First-principles data

[DFT (PBEsol)] body-centered cubic Mg: DOS within ~0.4 eV of EF = 0.427 states/eV per atom, C11 = 36.26 GPa, C12 = 37.64 GPa, C44 = 32.57 GPa
[DFT (PBEsol)] SrAl2Si2 (space group P-3m1), neutral Al interstitial, 30-atom cell (remark: doubtful): DOS within ~0.4 eV of EF = 0.202 states/eV per atom
[DFT (PBEsol)] CaLa₃Sn₂ (space group P3̄m1): DOS within ~0.4 eV of EF = 1.082 states/eV per atom
[LAK] ordered Sn₀.₂₅Ge₀.₇₅ (space group Fmm2), neutral missing tin atom, supercell size: 32 atoms: DOS within ~0.4 eV of EF = 0.198 states/eV per atom